[transition-state theory on HSE06-D3(BJ)//r²SCAN+rVV10] amorphous SiO2 with 4.1 OH per nm², reaction O-H* + Hf(NMe2)4 → O-Hf(NMe2)3* + HNMe2 (Hf(NMe2)4 = tetrakis(dimethylamido)hafnium) at a full inhibitor layer of acetic acid (bound by AcOH + OH* → C2H3O2* + H2O; 3.4 per nm²), less one molecule per cell,, 1.45 nm² cell, gas at 10 Pa (remark: not checked against measurements; from a constrained structure, not a true saddle; one patch of a glass that a learned potential made; the slab has a lower form; with estimated vibrations): log10 of the net rate per site in s⁻¹ at 150 °C, for this reaction in the absence of competing ones = 3.3, log10 of the net rate per site in s⁻¹ at 250 °C, for this reaction in the absence of competing ones = 1.7, log10 of the net rate per site in s⁻¹ at 350 °C, for this reaction in the absence of competing ones = 0.6
[r²SCAN ΔSCF] bixbyite In2O3 (Ia-3), Bi_In, charge 0, on the In site with 6 O at 2.13 to 2.23 Å, atom: Bi with 6 O at 2.25 to 2.36 Å, part of the defect (remark: such values missed their lab check, which had only other elements; the frozen core may make Bi's shifts too large): initial-state contribution to the Bi 4f core-level shift relative to substitutional Bi on the In site in charge state +2 = -1.79 eV
[RPBE on r²SCAN+rVV10 geometries] Ni adatom on free-standing single-layer 1T-PtSe2 with a V_Pt monovacancy (remark: the same calculation in r2SCAN+rVV10 missed its lab check; a much deeper state that heals the lattice may be missing; a lower state that displaces an atom of the sheet isn't counted): adsorption energy at the most stable site, relative to the isolated atom (positive = bound) = 4.12 eV
[r²SCAN] scandium at the Σ5 (210)[001] symmetric tilt grain boundary in fcc iridium, one solute atom per 0.83 nm² (remark: only its sign was checked against measurements; the fracture surfaces are metastable): Rice-Wang strengthening energy per solute atom (positive = strengthening, negative = embrittling), solute in its most stable site on either fracture surface = -0.65 eV, change in the Griffith work of interfacial separation due to the solute (most stable site on either fracture surface) = -0.13 J m-2
[transition-state theory on ωB97M-V//r²SCAN+rVV10] a-Al2O3 (7.2 OH/nm²), Mo(CO)6 adsorbed on a full inhibitor layer of benzenethiol (bound by PhSH + OH* → C6H5S* + H2O; 2.7 per nm²), less one molecule per cell,, 1.11 nm² cell, gas at 10 Pa (remark: not checked against measurements; a better pose may have been missed; one patch of a glass that a learned potential made; the slab has a lower form; with estimated vibrations): lg θeq for molecular adsorption at 250 °C, with no reactions considered = -6.9
[r²SCAN ΔSCF on HSE06 geometries] Si3N4 on polar GaN surfaces, N atom (bonded to 3 Si at 1.72 to 1.75 Å; 3.2 Å from the defect's centre; 3.3 Å into the amorphous Si3N4 from the interface at the Ga face (0001) of GaN) at an N vacancy (charge +1; 3.7 Å into the amorphous Si3N4 from the interface at the Ga face (0001) of GaN) in a stack (remark: atoms' shifts narrowly missed their lab check; one small model of the interface; includes a wider rearrangement of the stack): N 1s BE shift vs. the same atom without the defect = -0.05 eV
[r²SCAN+rVV10] near-interfacial dangling bond on a C atom that replaces a top-layer Si and bonds to three other C atoms in SiO2-covered polar-face 4H-SiC (model 4), 0.9 Å into the 4H-SiC from interface 1, the Si face, (0001), of 4H-SiC against SiO2, total charge 0, reaction: C-H + H′2 → C-H′ + HH′ (remark: one path at one site in one model; the same calculation in HSE06 missed its lab check): Ea,fwd = 4.16 eV, barrier height for the reverse reaction = 4.16 eV, ΔE = E_final − E_initial = 0.00 eV
[harmonic transition-state theory on rev-vdW-DF2] the reaction Co(EtCp)* → Co* + (EtCp)* on Si-terminated CoSi2(111) (remark: this method missed its lab check on barriers; no saddle was found on the path): base-10 logarithm of the forward reaction rate constant in s⁻¹ at 200 °C = -2.2, base-10 logarithm of the forward reaction rate constant in s⁻¹ at 300 °C = 0.7, base-10 logarithm of the forward reaction rate constant in s⁻¹ at 400 °C = 2.7, log10 of the reverse rate coefficient in s⁻¹ per surface site at 300 °C, for unit coverages of the reacting species = 9.7
[r²SCAN on r²SCAN+rVV10 geometries] Mg replacing Zn at the 180° (21-30) DW in wurtzite-phase ZnO, an IDB* with a kink every 2½ cells, whose step moves those kinks, charge 0, one defect per 89 Å² of wall (remark: not checked against measurements): defect–wall interaction energy, with attraction counted as positive = 0.017 eV, energy difference between the two domains (absolute value) = 0.000 eV
[CCSD(T)//PBE0-D3(BJ)] the gas-phase reaction SnMe3Br → SnMe2Br + Me: BDE at 298 K = 290.2 kJ/mol
[r²SCAN ΔSCF on r²SCAN+rVV10 geometries] bare wurtzite ZnO(10-10), N atom (in C6H18HfN3; bonded to 2 C and Hf) of the adsorbed product of the step Hf(NMe2)4 → Hf(NMe2)3* + NMe2*, coverage 0.75 per nm² (remark: its lab check passed, but had no case like this; the product may have lower forms): nitrogen 1s ionisation energy referred to the adsorbate-free surface's vacuum level after calibration against a single measured line = 402.87 eV
[HSE] monoclinic HfO2 (P21/c), Ru on Hf's site, charge -3, spin 1/2, about C1 symmetry, nucleus: O with 3 Hf at 2.04 to 2.15 Å, 3.13 Å from the atom with the most spin (remark: this charge is never the stable one): ¹⁷O isotropic hyperfine coupling constant = -9.79 MHz, axial component of the ¹⁷O hyperfine tensor, (A∥ − A_iso)/2 = -2.21 MHz, ¹⁷O NQCC = 1.00 MHz, EFG asymmetry (Vxx − Vyy)/Vzz = 0.25, local spin population from Voronoi analysis = 0.020 electrons, s-projected spin magnetization within the atom's PAW sphere = 0.001 electrons
[rev-vdW-DF2] SiN* → N* + Si* on Rh(111): r(N···Si) of the scissile bond in the transition structure = 2.22 Å, magnitude of the imaginary vibrational wavenumber at the saddle point, slab kept rigid = 175 cm⁻¹, q_Bader(ads) at the TS = 0.03 e, ΔZPE‡ (forward) = -0.01 eV
[r²SCAN+rVV10] a (110) superlattice of rutile TiO2 and SnO2, 3 and 1 cation planes in turn, stress-free (remark: not checked against measurements; the rutile cell can't hold a distortion that may lower it): total energy referenced to 0.75 rutile-phase TiO2 plus 0.25 rutile-phase SnO2 = 78.5 meV per formula unit
[GGA-PBEsol] Ge-doped polar orthorhombic (Pca2_1) ZrO2 with Ge on 3.12% of the cation sites and uncompensated vacancies on 1.56% of the O sites, stress-free, one quasi-random Zr31GeO63 cell (remark: not checked against measurements): direction-averaged clamped-strain static permittivity = 27.9, average high-frequency dielectric constant ε∞ = 5.57, static dielectric constant along the long a axis at fixed strain = 26.0, clamped static relative permittivity along b = 28.7, static relative permittivity εr along the polar c-axis at constant strain = 28.9
[r²SCAN+rVV10//rev-vdW-DF2] HF on Mo(110) with 6.2 preadsorbed O atoms per nm², 1.12 nm² cell (remark: the same calculation in rev-vdW-DF2 missed its lab check on clean surfaces): adsorbate binding energy (negative = attractive) = -0.56 eV, change in adsorbate binding energy from the clean surface (positive = weakened, negative = strengthened) = -0.16 eV